Simulation summary

formula, case, functional, remark, result
GeS2 with an amorphous structure, "reaction Ge-S + H2 → Ge-H + H-S of one molecule with one Ge-S bond, product structure from scission of a representative 2.22 Å bond in a 106° Ge–S–Ge bridge, target Ge originally bound to 4 S, departing S to 2 Ge", r2SCAN+rVV10, a learned potential made the glass, net atomic charge on the attacked Ge (Bader) 1.39 e; Bader charge q(S) of the leaving atom -0.31 e; QTAIM charge of the molecule's attacking H atom -0.24 e; q_Bader(transferred H) -0.01 e
GeSe2 with an amorphous structure, "reaction Ge-Se + H2S → Ge-SH + H-Se of one molecule with one Ge-Se bond, single typical site, bond length 2.39 Å, target Ge coordination: 4 Se, leaving Se coordination: 2 Ge, bond angle at Se: 80°, molecule alongside but not yet reacted", r2SCAN+rVV10, a learned potential made the glass, net atomic charge on the attacked Ge (Bader) 0.99 e; Bader charge q(Se) of the leaving atom -0.47 e; Bader charge on the S atom of the molecule 0.03 e; q_Bader(transferred H) 0.00 e
GeSe with an amorphous structure, "reaction Ge-Se + H2O → Ge-OH + H-Se of one molecule with one Ge-Se bond, at one 2.43 Å bond picked for a low transition state, with the attacked Ge bonded to 2 Se and 2 Ge, and the leaving Se to 2 Ge at an angle of 94° to the bond, with the molecule beside it, before it reacts", r2SCAN+rVV10, a learned potential made the glass, net atomic charge on the attacked Ge (Bader) 0.52 e; Bader charge q(Se) of the leaving atom -0.51 e; Bader charge on the O atom of the molecule -1.32 e; q_Bader(transferred H) 0.62 e